Simulation summary

pyrite-type cadmium peroxide by hybrid DFT (HSE06) -> lowest Γ-point phonon frequency excluding acoustic modes (imaginary reported as negative) 87.73 1/cm
Al3GaIn4P8 (P-4m2) by PET-OMat-S (machine-learned potential) -> lowest Γ-point phonon frequency excluding acoustic modes (imaginary reported as negative) 44.53 1/cm, direction-averaged lattice contribution to the thermal conductivity at 300 K 28.32 W/m·K, κL perpendicular to c at 300 K 33.27 W/m·K, c-axis component of the lattice thermal conductivity tensor at 300 K 18.43 W/m·K, isotopically pure lattice thermal conductivity κ_pure at 300 K, averaged over x, y and z 28.49 W/m·K
Lu2TeS (R3m) by DFT (PBEsol) -> lowest Γ-point phonon frequency excluding acoustic modes (imaginary reported as negative) 104.9 1/cm
half-Heusler NbIrGe (F-43m) by PET-OMat-S (machine-learned potential) -> lowest Γ-point phonon frequency excluding acoustic modes (imaginary reported as negative) 191.3 1/cm